* α-quartz silicon(IV) oxide in No. 154, pair made of a hydrogen interstitial and a vacancy on the silicon sublattice, charge -2, spin 1/2, about C1 symmetry, nucleus: Si with 4 O at 1.60 to 1.68 Å, 3.86 Å from the atom with the most spin: HSE N↑ − N↓ in the atom's Voronoi cell 0.001 electrons, net p-electron spin within the atom's projector augmented-wave sphere 0.001 electrons, d-projected spin magnetization within the atom's PAW sphere 0.001 electrons
* NiAl(110) with 4.3 Cl per nm² on its terrace, etch step *NiCl + *Cl → NiCl2(g) (the Ni is an adatom, and takes Cl from the terrace), 0.92 nm² cell: rev-vdW-DF2//r2SCAN+rVV10 (remark: not checked against measurements; the open-shell product is less sure; the product is barely a minimum) energy change on desorption of the gaseous product 2.69 eV